With BEEF-vdW, we obtain for Sc2InAlN4 (C2/m) (-2.4% uniaxial strain along [100]) a volume of 11 Å³/atom. With r²SCAN, we obtain for Al₃In₄P₇ (R3m) a theoretical band gap of 1.6 eV. Calculations on Hg₇PbSSe₇ (P3m1) with PET-MAD-S 1.6+D3(BJ) (machine-learned potential) (remark: without LO-TO splitting) yield a top optical phonon of 232 cm-1. With GGA-PBEsol, we obtain for Cd₂Rb₃Cl₇ (I4/mmm) an energy of formation of -1.6 eV/atom.